First-principles data

B3N2As (No. 119), (100) facet, 7.1 Å slab by PET-MAD-S 1.6+D3(BJ) (machine-learned potential) => surface energy 0.77 J/m2
ScPdIn2 (No. 63) by DFT (r2SCAN) => volume 20.5 Å³/atom
Hf2Zr3C2N3 (No. 8), neutral Zr_Hf (next to 6 N), 30-atom supercell by DFT (r2SCAN) => density of states within about 0.4 eV of the Fermi level 0.222 states/eV per atom
Li4SrAs2 (No. 166), (11-20) facet, 8.7 Å slab by mBEEF => ionization energy 4.02 eV
inverse trirutile Cr2TeO6, (001) facet, 4.6 Å slab by DFT (r2SCAN) => surface energy 2.12 J/m2
ordered Al0.75In0.25As0.25Sb0.75 (No. 8) by MACE-MPA-0 (machine-learned potential) => longitudinal speed of sound in a polycrystal 4.298 km/s, transverse speed of sound in a polycrystal 2.303 km/s, elastic Debye temperature 247.8 K
Cs2MgCl4 (I4/mmm) by hybrid DFT (HSE06) => lattice constant a 5.125 Å, lattice constant c 17.00 Å, density 3.212 g/cm³, mean distance to the nearest neighbour 2.812 Å, shortest distance between two atoms 2.490 Å
CaIrInGa2Al (No. 51), (001) facet, 7.1 Å slab by DFT (PBEsol) => work function 3.26 eV
TiCu2 (No. 63), (010) facet, 6.8 Å slab by DFT (PBEsol) => surface energy 1.88 J/m2
Bi3PS3 (No. 11), (010) facet, 8.1 Å slab by PBEsol+D3(BJ) => ionization energy 4.97 eV
LaPdZnGa2 (I-4m2), (100) surface, 4.3 Å film by HSE12s => density of states within about 0.2 eV of the Fermi level 0.618 states/eV per atom
LaFI2 (No. 194) by BLYP+D3(BJ) => bulk modulus 36 GPa
Zr4AgZn (No. 123), (110) facet, 6.9 Å slab by DFT (r2SCAN) => density of states within about 0.2 eV of the Fermi level 1.215 states/eV per atom
chalcopyrite copper aluminium diselenide, Ag_Cu, x_Ag = 25% by DFT-LDA => theoretical widest gap near the Fermi level 0.790 eV, theoretical gap between filled and empty levels 0.790 eV; vs observed: undoped CuAlSe2 (chalcopyrite, I-42d): band gap 2.67 eV
ZnGaBi (F-43m), neutral Ga vacancy, 24-atom cell, from the pure elements by PET-OMat-S (machine-learned potential) => formation energy 0.09 eV
MgIn2SiO6 (No. 87) by DFT (r2SCAN) => density 6.264 g/cm³, mean distance to the nearest neighbour 1.874 Å, lattice constant a 5.276 Å, lattice constant c 7.199 Å, mean distance from In to its 12 nearest neighbours 2.631 Å
ordered Hf0.5Ti0.5As0.5P0.5 (No. 164), (11-20) facet, 5.4 Å slab by DFT (PBEsol) => density of states within about 0.2 eV of the Fermi level 0.478 states/eV per atom
Ca4In3 (No. 148) by hybrid DFT (HSE06) => density of states within about 0.4 eV of the Fermi level 0.402 states/eV per atom
Ba2SrIn (No. 123) by DFT (PBEsol) => lattice constant a 4.253 Å, lattice constant c 10.21 Å
PtBi2 (platinum dibismuthide) (No. 164) by DFT (r2SCAN) => density of states within about 0.4 eV of the Fermi level 0.557 states/eV per atom
ordered Ga1.5Al0.5Se0.5Te2.5 (No. 8) by DFT (r2SCAN) => volume 31.4 Å³/atom
TaMo3 (No. 129), (100) facet, 9.5 Å slab by EAM (force field) => surface energy 2.50 J/m2
RbBaRhF6 (F-43m), Cs substituting for Rb, 1 in 4 by DD-r2SCANH => theoretical widest gap near the Fermi level 7.755 eV, theoretical gap between filled and empty levels 7.755 eV
In4GaAlN6 (No. 143), neutral O_i, 36-atom supercell by DD-PBE0 => theoretical widest gap near the Fermi level 1.586 eV, theoretical gap between filled and empty levels 1.586 eV